Computed values

single Al adatom on clean TiC(100) by r²SCAN+rVV10 (remark: this method missed its lab check on barriers) -> adatom migration barrier for hopping in the most favorable direction 0.527 eV
bixbyite In$_{2}$O$_{3}$, complex formed by hafnium at the indium position and zinc at the indium position, charge +1, spin 1/2, on the In site with 6 O at a mean 2.19 Å and the In site with 6 O at a mean 2.19 Å, about C1 symmetry, nucleus: In with 6 O at 2.12 to 2.26 Å, 2.26 Å from the atom with the most spin by HSE (remark: a lower, rearranged state exists) -> ¹¹⁵In nuclear quadrupole coupling constant 167 MHz, EFG asymmetry (V$_{xx}$ − V$_{yy}$)/V$_{zz}$ 0.60, atomic spin population (Voronoi partitioning) -0.004 electrons, site-projected net spin of s character (PAW sphere) -0.003 electrons, spin-up minus spin-down p occupation in the atom's PAW sphere -0.003 electrons, N$_{d}$↑ − N$_{d}$↓ in the atom's PAW sphere 0.001 electrons
GeCl$_{2}$(OH)$_{2}$···H$_{2}$O precursor complex on the gas-phase protolysis pathway to GeCl(OH)$_{3}$ + HCl, singlet state by ωB97X-D3(BJ) -> entropy relative to the separated reactants at 298 K and 1 bar -132.9 J/(mol K), sum of Hirshfeld charges on the atoms of the first reactant -0.06 e
amorphous oxide with a metal composition of In:Ga:Zn = 1:2:1, O atom (bonded to 1 In and 3 Zn; 3.52 Å from the defect) at an O vacancy (charge 0; the missing O was bonded to 2 In, 1 Ga and 1 Zn; nearest metals Zn at 1.7 Å, In at 2.1 Å, In at 2.1 Å, Ga at 2.5 Å and In at 3.3 Å) by HSE06 on r²SCAN geometries (remark: such values missed their lab check; a learned potential made the glass) -> nuclear quadrupole coupling constant C_Q of ¹⁷O 2.45 MHz
amorphous oxide with a metal composition of In:Ga:Zn = 2:1:3, O atom (bonded to 2 In and 2 Zn; 3.33 Å from the defect) at an O vacancy holding one H (charge -1; as H on metal; the missing O was bonded to 2 In and 2 Zn; nearest metals Zn at 1.8 Å, Zn at 1.9 Å, In at 2.4 Å, In at 3.1 Å and Zn at 3.5 Å) by HSE06 on r²SCAN geometries (remark: such values missed their lab check; a learned potential made the glass; the structure isn't a minimum in HSE06; it may ionize in a larger cell; metals trap two of the electrons, and in HSE06 such forms are almost never as stable as charge +1) -> nuclear quadrupole coupling constant C_Q of ¹⁷O 3.76 MHz
tellurobismuthite (Bi$_{2}$Te$_{3}$), sodium at the bismuth position by HSE06 + a hydrogenic model with r²SCAN's band mass (remark: spin-orbit coupling matters here, and is left out; this method missed its lab check) -> E(0/-) - E$_{VBM}$ 0.00 eV, E$_{CBM}$ - E(0/-) 0.86 eV, E(-/2-) - E$_{VBM}$ 0.00 eV, E$_{CBM}$ - E(-/2-) 0.86 eV
polar orthorhombic (Pca21) Hf0.75Zr0.25O2 with Al on 6.25% of the cation sites and compensating vacancies on 1.56% of the O sites, stress-free, one quasi-random Hf23Zr7Al2O63 cell, single domain, axis 1 the long one and 3 along the polarization as counted from fluorite by r²SCAN+rVV10 (remark: not checked against measurements) -> 33 component of the piezoelectric strain tensor d -2.1 pm/V, 31 component of the piezoelectric strain tensor d -4.8 pm/V, 32 component of the piezoelectric strain tensor d -2.1 pm/V, 15 component of the piezoelectric strain tensor d -6.3 pm/V, 24 component of the piezoelectric strain tensor d 12.2 pm/V, d33,f (clamped film, along c) -3.88 pm/V
β-ZrF4(-111), reaction Zr* + 4 F* + 4 SiBr4(g) → Zr vacancy + ZrBr4(g) + 4 SiFBr3(g) at a top Zr atom (originally bonded to 6 F), 1.80 nm² cell by r²SCAN+rVV10 (remark: this method missed its lab check on which materials etch) -> total reaction energy per atom removed 1.24 eV
initially bare diamond(100), with symmetric dimers (2×1), after adsorbing 15.8 HF per nm², removal of one surface atom as CF(g), in-plane supercell area: 1.01 nm2 by r²SCAN+rVV10 (remark: not checked against measurements; an upper bound; r2SCAN+rVV10's magnetism here may be an artefact) -> removal energy at the easiest site found, with any ligands taken from the surface 9.09 eV
Al1 Ni1 [Pm$\bar{3}$m, No. 221], hydrogen interstitial defect, structure type: CsCl, supercell size: 108 sites by r²SCAN (remark: the lone H has another site of nearly the same energy) -> q$_{Bader}$(H) -0.62 e, minimum H-Ni distance 1.58 Å, nearest-neighbour coordination of hydrogen 2, trace of the relaxation volume tensor 3.2 Å³, lowest eigenvalue of the elastic dipole tensor 3.4 eV, middle eigenvalue of the elastic dipole P$_{ij}$ 3.4 eV
the gas-phase dissociative electron attachment e⁻ + Sc(NMe2)2(OH) → Sc(NMe2)(OH) + NMe2⁻ by ωB97M-V//ωB97X-D3(BJ) (remark: not checked against measurements) -> 0 K thermochemical threshold energy 3.26 eV
SnO$_{2}$ (amorphous), reaction Sn-O + CH3OH → Sn-OCH3 + H-O of one molecule with one Sn-O bond, minimum from a search over such bonds by PBE0-D3(BJ) on r²SCAN+rVV10 geometries (remark: the same calculation in r2SCAN+rVV10 missed its lab check on reaction energies; a learned potential made the glass; the search is unsure in glasses with a metal) -> net reaction energy E$_{rxn}$ (reference: molecule in vacuum and empty glass matrix, negative values favorable) 0.20 eV
gaseous V(SiH3)3, name: tris(silyl)vanadium by ωB97M-V//ωB97X-D3(BJ) -> anion relaxation energy, E(rearranged minimum) − E(neutral geometry) -1.64 eV
Mo [Im-3m], Cu-S pair (Cu on Mo's site and S on Mo's site), 108-site supercell, 2.36 Å apart, on lattice sites 2.73 Å apart, sharing no host neighbours by r²SCAN -> minimum S-Mo distance 2.55 Å, S off-site displacement 0.49 Å
cleavage of Si–P in SiH$_{2}$(OH)–PH$_{2}$ by NH$_{2}$O⁻ (aq.), phosphorus-doped Si cluster model, 1 M etchant, 3 more waters treated explicitly, associative channel by ωB97M-V/C-PCM//B3LYP-D4 (remark: this method missed its lab check; the change with temperature is unreliable) -> log10 of the Eyring rate constant per bond (s⁻¹) at 80 °C and 1 M etchant 7.1
the aqueous cleavage of the Si-O bond of SiF3-OSn(OH)3 (a cluster model of a silicate of Sn) by HF2⁻, 3 further explicit waters, etchant at 1 mol/L, associative path by B3LYP-D4/C-PCM (remark: this method missed its lab check; another path, with a much lower barrier, may be taken instead; the metal has fewer neighbors than in many solids, so may react far more easily than its film; the metal may hold too few waters; forms with a further bridge, which can be much lower, were left out) -> Gibbs free energy increase at 25 °C between the two points that define the ωB97M-V barrier 25.4 kJ/mol
V_O near the Al$_{2}$O$_{3}$/In$_{0.5}$Ga$_{0.5}$As(001) interface (As-terminated In$_{0.5}$Ga$_{0.5}$As), 1.3 Å into the amorphous Al2O3 from interface 2, the lower As-terminated (001) face of In0.5Ga0.5As against Al2O3, at a site bonded to 3 Al by HSE (remark: one site in one model; includes a wider rearrangement of the stack; not converged with the cell's size; a lower structure may be missing; this method missed its lab check; includes rebonding) -> ΔQ = (Σ m$_{i}$ ΔR_i²)^½ between charge states +2 and 0 25.8 amu^½ Å
substrate-free ZrO$_{2}$ film with a thickness of 8 cation layers, cut parallel to the (011) plane of the polar Pca21 crystal, polarization along c, NH substituted for O on both surfaces, 1 per surface per 38 Å² cell by HSE06 on r²SCAN+rVV10 geometries (remark: this method missed its lab check; it may have no barrier to the lower form; sensitive to the arrangement of H; only metastable; the k-mesh can miss a band edge) -> bulk-based ionization potential (IP) of the positive polar face 6.20 eV, ionization energy from the bulk VBM at the negative polar surface 7.37 eV
SiBr$_{2}$N(CH$_{3}$)$_{2}$* dissociation into SiBrN(CH$_{3}$)$_{2}$* and Br* on the Si-terminated C49-TiSi$_{2}$(021) surface (a < c < b) by harmonic transition-state theory on RPBE//rev-vdW-DF2 -> log10 k$_{f}$(200 °C) in s⁻¹ 10.9, log10 k$_{f}$(300 °C) in s⁻¹ 11.1, log10 k$_{f}$(400 °C) in s⁻¹ 11.3, 300 °C reverse rate constant per site at unit coverages, log10(k/s⁻¹) 5.1
ordered AlSb$_{0.5}$As$_{0.5}$ [P$\bar{4}$m2, No. 115], hydrogen interstitial defect, ordered alloy by DD-RSH-CAM -> closest hydrogen–arsenic distance, charge state +1 1.55 Å, closest hydrogen–aluminum distance, charge state -1 1.78 Å
amorphous oxide with a metal composition of In:Ga:Zn = 3:1:2, Zn atom (bonded to 4 O; 2.91 Å from the defect) at interstitial H (charge -1; as a hydroxyl; nearest metals Zn at 2.6 Å, In at 2.8 Å, Ga at 2.8 Å, In at 2.8 Å and Zn at 2.9 Å) by LAK on r²SCAN geometries (remark: such values missed their lab check; a learned potential made the glass; it may ionize in a larger cell; metals trap two of the electrons, and in HSE06 such forms are almost never as stable as charge +1) -> QCC C_Q for Zn-67 -15.1 MHz
reaction Ir(EtCp)(chd)* → Ir(EtCp)* + chd* on Ir(111) precovered with 5.6 NH per nm², 1.61 nm² cell, chd: 1,3-cyclohexadiene by optB88-vdW//rev-vdW-DF2 (remark: the same calculation in rev-vdW-DF2 missed its lab check on clean surfaces' barriers; the surface itself rearranges; counts from the reactant's rearranged layer; the top may be too high, as its layer is in a higher form than the reactant's; the search may have missed a lower arrangement of the layer; DFT didn't follow the whole path) -> energy of the activated complex relative to the reactant in the gas phase 1.02 eV
As1 Nb1 [I4$_{1}$md, No. 109], self-supporting film (orientation (112), thickness 1.13 nm), 10 atomic planes, asymmetric terminations, Nb-terminated upper surface with an ordered array of 3.2 F adatoms per nm², 300 K, current parallel to [1$\bar{1}$0] by r²SCAN (remark: not checked against measurements; magnetic here, unlike the bulk, perhaps spuriously; functionals differ widely on its moments; very sensitive to the Fermi level) -> ballistic electrical conductance per unit width with a rigid -0.2 eV shift of the Fermi level 1.75 G₀/nm, ballistic electrical conductance per unit width with a rigid -0.1 eV shift of the Fermi level 1.16 G₀/nm, ballistic electrical conductance per unit width with a rigid +0.1 eV shift of the Fermi level 1.84 G₀/nm, ballistic electrical conductance per unit width with a rigid +0.2 eV shift of the Fermi level 2.99 G₀/nm
diffusion of Ge along the Rh(111)–α-Al$_{2}$O$_{3}$(0001) coincidence boundary, Al$_{2}$O$_{3}$ being Al-terminated, surface cell ratio 3:1, misorientation 30°, ε1 = -2.2% and ε2 = -2.2% in Al$_{2}$O$_{3}$ by r²SCAN (remark: this method missed its lab check; an idealized interface; the cell's two interfaces act on each other across the thin layer) -> migration energy of the substitutional germanium–rhodium vacancy complex along [$\bar{1}$01] 1.22 eV, migration energy of the substitutional germanium–rhodium vacancy complex along [1$\bar{2}$1] 1.22 eV
ZnTe [F-43m], Mg on Zn's site, neutral, 1e20 defects/cm³ by r²SCAN + T-matrix and Boltzmann transport (remark: this method missed its lab check; the change in the bonds probably reaches beyond the atoms calculated) -> average inverse relaxation time for phonon-defect scattering at 0.5 THz (force-constant change ΔK only) 0.020 ns⁻¹, average inverse relaxation time for phonon-defect scattering at 1 THz (force-constant change ΔK only) 0.80 ns⁻¹, average inverse relaxation time for phonon-defect scattering at 1.5 THz (force-constant change ΔK only) 15 ns⁻¹, average inverse relaxation time for phonon-defect scattering at 2 THz (force-constant change ΔK only) 7.4 ns⁻¹
2H-MoSe2 (P63/mmc) with Zr on 4.17% of the Mo sites (6.7×10²⁰ cm⁻³), bulk layered crystal, periodic array of neutral dopants, at the undoped r2SCAN+rVV10 lattice, no spin-orbit coupling by HSE06 on r²SCAN+rVV10 geometries (remark: not checked against measurements; its carriers are neither clearly free nor bound) -> CBM shift upon doping, with host-core alignment 0.043 eV, spectral weight retained by the conduction band edge 96 %, Zr contribution to the conduction band minimum 0.3 %
Zr(CH3C(CH2)CH3)CpCl2 adsorbed on Al-terminated D023-ZrAl3(110) by rev-vdW-DF2 (remark: a bond is so stretched that an adsorbate may be little more than its pieces; some starts fell apart, so it may be short-lived) -> q$_{ads}$ (Bader) -1.94 e, adsorption-induced work function shift Δφ for a surface area of 2.45 nm² per adsorbate -0.20 eV, highest adsorbate normal-mode frequency (harmonic approximation) 3156 cm⁻¹
single zinc adatom at a close-packed step of Cu(100) by transition-state theory on PBEsol with r²SCAN+rVV10's prefactor (remark: the same calculation in r2SCAN+rVV10 missed its lab check on barriers) -> hopping rate per path for step descent at 25 °C 18000 s⁻¹, hopping rate per path for step descent at 100 °C 870000 s⁻¹, hopping rate per path for step descent at 250 °C 7.5e+07 s⁻¹, hopping rate per path for step descent at 400 °C 8.9e+08 s⁻¹
zinc blende Si$_{0.5}$Ge$_{0.5}$, manganese interstitial defect, an ordered alloy, charge 0, spin 3/2, about C3v symmetry, nucleus: Si with 4 Ge at 2.40 Å, 9.91 Å from the atom with the most spin, mean of 3 alike by r²SCAN on HSE06 geometries (remark: the ground state is unsure; the isotropic part lacks core polarization) -> Si-29 contact hyperfine constant 3.21 MHz, ²⁹Si dipolar hyperfine coupling T (A∥ = a$_{iso}$ + 2T) 0.11 MHz
Ge4Se3S [P-1], Ta on Ge's site, an ordered alloy, on the 2i site with 1 S + 2 Se neighbours at a mean 2.53 Å by DD-RSH-CAM -> closest tantalum–sulfur distance, charge state 0 2.49 Å, Δr(Ta) from the lattice site, q = 0 0.76 Å, closest tantalum–sulfur distance, charge state -1 2.48 Å, Δr(Ta) from the lattice site, q = -1 0.77 Å, closest tantalum–sulfur distance, charge state -2 2.47 Å, Δr(Ta) from the lattice site, q = -2 0.80 Å
extra In atom at an interstitial site near the amorphous HfO$_{2}$/amorphous InGaZn$_{4}$O$_{7}$ interface, 2.7 Å into the amorphous HfO2 from interface 1, bonded to 5 O at charge +3, bonded to 2 Hf + 3 O at charge +1 by HISS (remark: one site in one model; a metastable level in HSE06; not converged with the cell's size; the same calculation in HSE06 missed its lab check) -> defect level (+2/+1) above E$_{V}$ of a-InGaZn$_{4}$O$_{7}$ 3.21 eV
adsorbate-free Ni(111) surface, ordered monolayer of the carboxylic acid C5H10O2 (R-COOH → RCOO* + ½ H2, R = butyl), molecular coverage 5.5 nm⁻², 2 per periodic cell by r²SCAN+rVV10 on rev-vdW-DF2 geometries (remark: this kind of calculation missed its lab check; such changes were mostly too negative) -> work function change upon coating -1.39 eV